[LAK on r²SCAN geometries] amorphous phase of In-Ga-Zn-O with 1:4:1 cation stoichiometry, Zn atom (bonded to 4 O; 3.10 Å from the defect) at interstitial H (charge -1; as H on metal; nearest metals In at 1.9 Å, Ga at 1.9 Å, Zn at 2.6 Å, Ga at 2.8 Å and Zn at 3.1 Å) (remark: such values missed their lab check; a learned potential made the glass; usually not the lowest form at this charge; includes a lasting rearrangement of the glass): quadrupole coupling C_Q of ⁶⁷Zn = 16.8 MHz
[CCSD(T)//ωB97X-D3(BJ)] the gas-phase dissociative electron attachment e⁻ + FeCp2 → FeCp⁻ + Cp (remark: not checked against measurements; some of this molecule's thresholds have a large triples correction): thermochemical threshold energy at 0 K = 4.19 eV
[HSEsol] cuprous oxide in Pn-3m, #224, complex formed by Zn substituting for Cu and Zn substituting for Cu, ground-state configuration in each charge state (remark: not checked against measurements): relaxation volume (charge +1, Fermi level at the valence band top) = 5.4 Å³, relaxation volume (charge +1, Fermi level at the conduction band bottom) = 9.1 Å³
[PBE0-D3(BJ)//ωB97X-D3(BJ)] the gas-phase abstraction Ir(acac)(cod) + CH3 → Ir(CH3C(O)CHC(CH2)O)(cod) + CH4, acac: acetylacetonate, cod: 1,5-cyclooctadiene (remark: the same calculation in ωB97M-V missed its lab check on activation energies): activation enthalpy at 298 K (from separated reactants, doublet path) = 22.7 kJ/mol
[PBEsol on r²SCAN geometries] Si(111) with one OH on each top-layer Si atom, recoil ejection of Si from the surface, kick along the outward normal to Si, 4 Si-Si bonds to the surface, 2.92 Å below the highest atom, 1.15 nm² cell at 0 K (remark: the same calculation in r2SCAN missed its lab check on differences between elements' cohesive energies): frozen-atom removal energy (to take neutral Si far away with every atom frozen) = 8.94 eV
[RPBE//r²SCAN+rVV10] CrF3(01-12) at its fivefold site, reaction Cr* + 3 F* + Hhfac(g) → Cr vacancy + CrF2(hfac)(g) + HF(g) at a top Cr atom (originally bonded to 5 F), 1.27 nm² supercell (remark: r2SCAN+rVV10 missed its lab check on which materials etch; includes a rearrangement of the surface): overall reaction energy per atom removed = 2.97 eV
[DFT (r2SCAN)] polar orthorhombic (Pca21) HfO2 with Sn on 6.25% of the cation sites, (001) film at +2% biaxial strain, one quasi-random Hf30Sn2O64 cell, uniform polarization reversal with oxygen crossing the cation planes, through Pbcm (remark: not checked against measurements): switching barrier = 197.8 meV per formula unit, energy of the reversed state relative to the start, with the dopants left in place = 0.2 meV per formula unit, spontaneous polarization (half the charge switched along c) = 77.0 μC/cm²
[harmonic transition-state theory on optB88-vdW//rev-vdW-DF2] CH3CH2OH* → CH2CH2OH* + H* on Ru(0001) already carrying 2.0 × 10¹⁴ CH2CHCHCH2/cm², supercell area of 1.02 nm² (remark: the same calculation in rev-vdW-DF2 missed its lab check on clean surfaces' barriers): log10 of the forward rate constant in s⁻¹ (200 °C) = 4.0, log10 of the forward rate constant in s⁻¹ (300 °C) = 5.4, log10 of the forward rate constant in s⁻¹ (400 °C) = 6.4, log10 of the backward rate constant in s⁻¹ (300 °C, per site at unit coverages) = 5.3